First-principles data

vdW-DF2 predicts that the Fe(Nb) defect in cubic calcium pyroniobate in Fd-3m (1/8 substitution) has a calculated E_LUMO − E_HOMO of 0.000 eV.
hybrid DFT (HSE06) predicts that F substituting for O (4-fold site) in Zr3SiO8 in I-42m (1 in 32) has a calculated widest gap in the density of states around EF of 4.636 eV, a calculated E_LUMO − E_HOMO of 0.901 eV, a net μ_spin per cell of 1 μ_B and a highest spin moment of any atom of 0.473 μ_B.
MS1 predicts that the Br(S) defect (next to 1 Pb, 3 Rb and 2 Th) in monoclinic Rb2ThPbS4 in P2/m (12.5% Br-doped) has a net μ_spin per cell of 1 μ_B and a highest spin moment of any atom of 0.265 μ_B.
r2SCAN+D4 gives a (10-10) slab of hexagonal Na3Sr3Sb2Bi in P-62m (t_film = 21.3 Å) an E_vac − E_VBM of 2.89 eV.
DFT (PBEsol) predicts that orthorhombic SrRu2Ge2 in Fddd has a mean density of states in a window of roughly ±0.2 eV centred on EF of 0.263 states/eV per atom.
hybrid DFT (HSE06) gives cubic Ra2Si in Fm-3m (remark: doubtful: it includes the strain energy of another functional's geometry) a formation energy of -0.18 eV/atom.
DFT (r2SCAN) gives orthorhombic YbPdPt4 in Cmmm a density of 16.43 g/cm³, a nearest-neighbor distance averaged over all atoms of 2.721 angstrom, a lattice parameter a of 5.315 angstrom, a b of 9.168 angstrom, a c-axis lattice parameter of 4.397 angstrom and a mean interatomic distance between platinum and its 6 nearest neighbouring atoms of 2.670 angstrom.
r2SCAN+D3(BJ) predicts that a (100) slab of tetragonal CuIn2AsS2 in I-4m2 (t_film = 8.1 Å) has an E_vac − E_VBM of 4.81 eV.
BLYP gives NbWPtAl3 in R3m a calculated band gap Eg of 0.00 eV.
DFT (PBEsol) gives monoclinic Mn4GaAl5 in C2/m a calculated band gap Eg of 0.00 eV.
DFT (r2SCAN) predicts that the Cu(Mg) defect in cubic Mg4Rh7As6 in Im-3m (1/8 substitution) has a mean density of states in a window of roughly ±0.4 eV centred on EF of 0.333 states/eV per atom.
DFT (r2SCAN) predicts that the Al(Ge) defect in monoclinic VMo4GeSi2 in C2/c (1/4 substitution) has a lattice parameter a of 10.84 angstrom, a b of 9.695 angstrom, a c-axis lattice parameter of 4.840 angstrom, an average bond length at the dopant site (10 nearest neighbors) of 2.614 angstrom and a relative change in volume per atom of 0.013 %.